We ran PBEsol on Fr2NaGaCl3F3 (Fmm2) and found that its direction-averaged hole mass m_h (harmonic mean) is 1.215 m₀ and its highest phonon frequency at q = 0 for the cell used in the calculation is 505.0 1/cm.
We ran r²SCAN on AlGaPSb (P-4m2) and found that its direction-averaged hole mass m_h (harmonic mean) is 0.193 m₀, its shear modulus (VRH average) is 42.00 GPa, its aggregate Young's modulus Y (VRH) is 104.7 GPa, its c11 is 132.7 GPa and its c12 is 24.02 GPa.
When InGeS3 (C2/m) is calculated with rVV10 (remark: doubtful), the direction-averaged hole mass m_h (harmonic mean) is 0.598 m₀.
We ran r²SCAN+D3(BJ) on Mo2O2Br7Cl (P1) (remark: doubtful) and found that its direction-averaged hole mass m_h (harmonic mean) is 2.614 m₀.
When ZnPbCs2F6 (Fm-3m) is calculated with PBEsol, the direction-averaged hole mass m_h (harmonic mean) is 0.859 m₀, the shear modulus (VRH average) is 23.61 GPa, the aggregate Young's modulus Y (VRH) is 62.55 GPa, the c11 is 101.4 GPa and the c12 is 38.44 GPa.
When GaMg2LiS4 (I-42m) is calculated with PBEsol, the direction-averaged hole mass m_h (harmonic mean) is 0.702 m₀, the shear modulus (VRH average) is 19.20 GPa, the aggregate Young's modulus Y (VRH) is 51.20 GPa, the c11 is 66.81 GPa and the c12 is 39.69 GPa.
We ran LDA on As4O7 (P-1) and found that its direction-averaged hole mass m_h (harmonic mean) is 1.312 m₀.
We ran r²SCAN on BiScS2 (P1) and found that its direction-averaged hole mass m_h (harmonic mean) is 0.208 m₀, its shear modulus (VRH average) is 17.25 GPa, its aggregate Young's modulus Y (VRH) is 45.61 GPa, its ν (Hill average) is 0.322 and its speed of sound (longitudinal, polycrystalline) is 3.569 km s⁻¹.